r2SCAN predicts that Mo₂VTiO₁₀ in P4, tetragonal has a max. atomic spin moment m_s of 0.942 μB.
HSE06 gives the (010) face of SnFe₂PbO₆ in Pmn2₁, orthorhombic (11.0 Å film) (remark: not the ground state) a net magnetization of 1.0 μ_B/atom.
PET-OMat-S (machine-learned potential) predicts that HfPd₃Co₃Ge₄ in Pm, monoclinic has a volume per atom of 15 Å³/atom.
PBEsol gives the (100) surface of Sr2ZnSb2 in Cmc21 (4.6 Å film) a computed E_g^dir of 1.157 eV.
HSE06 gives the (110) surface of Ta4NbW in P4/mmm (6.9 Å film) an E_vac − E_F of 4.9 eV.
HSE06 predicts that Cd-site Sb (Sb_Cd) in CdMgSi₂P₄ in I4̄, tetragonal (1 in 4) (remark: doubtful: it includes the strain energy of another functional's geometry) has an energy of substitution of 2.8 eV.
r2SCAN gives InZnY₂ in Fm3̄m, cubic a volume per atom of 25 Å³/atom.
r2SCAN predicts that Al₃ScAs₄S₁₆ in I4̄, tetragonal (remark: doubtful: the cell and its end members may not have kept one structure) has a mixing energy relative to ScAsS₄ and AlAsS₄ in the I4̄ structure of 3.886 meV atom⁻¹.
r2SCAN+rVV10 gives neutral Se on the Pt site (Se_Pt) (6-fold site) in AgPt₂Se₃ in P3̄m1, trigonal (36-atom cell) a computed HOMO-LUMO gap of 0.025 eV.
PBEsol gives B-site Cl (Cl_B) (9-fold site) in Nb₃B₄ in C2/m, monoclinic (1 in 20) a density of states within about 0.4 eV of the Fermi energy of 0.323 states/eV per atom.
PET-OMat-S (machine-learned potential) gives InCo₂Nb₂ in P4/mbm, tetragonal a C44 of 77.89 GPa, a ν_VRH of 0.334, a longitudinal acoustic velocity (polycrystalline average) of 5.359 km/s, a transverse sound velocity v_t of the polycrystalline aggregate of 2.676 km/s and a Debye temperature derived from elastic moduli of 357.9 K.
SevenNet-l3i5 (machine-learned potential) gives HfZrNb4Mo2B8 in P2/m a Voigt–Reuss–Hill shear modulus of 109.4 GPa, a polycrystalline Young's modulus (Hill) of 282.1 GPa, a highest Γ-point phonon frequency of the simulation cell of 658.3 cm⁻¹, a mixing energy relative to ZrNb₂MoB₄ and HfNb₂MoB₄ in the R3̄m structure of 0.483 meV atom⁻¹, a ν_VRH of 0.289 and a longitudinal acoustic velocity (polycrystalline average) of 6.998 km/s.
r2SCAN predicts that InGa2AlP2As2 in Fmm2 has a bulk modulus B of 76 GPa.
BEEF-vdW predicts that the (110) face of NiPt₄ in I4/m, tetragonal (4.3 Å film) (remark: doubtful: it includes the strain energy of another functional's geometry) has a γ_surf of 2.0 J m-2.
MACE-MPA-0 (machine-learned potential) gives Ni₈Pt₂Fe in C2/m, monoclinic (remark: without LO-TO splitting) a highest phonon wavenumber at q = 0 (without LO–TO splitting) of 246 cm⁻¹.
r2SCAN+D3(BJ) gives a neutral vacant P site (Va_P) (next to 1 Al and 3 Ga) in Al₂GaP₃ in P3m1, trigonal (24-atom cell) (remark: doubtful: the moment doesn't fit the electron count, so bands are partly filled on this k-mesh) a net spin magnetisation per cell of 0.555 μB and a max. atomic spin moment m_s of 0.045 μB.